Calculated properties

Q: What does r2SCAN give for Er2Ni2Al (Immm)?
A: The E$_{form}$ is -0.58 eV per atom.

Task: estimate the r2SCAN result for trigonal GaGeO$_3$ (P-31m, #162).
Answer: elastic shear modulus 64 GPa and modulus of elasticity 165 GPa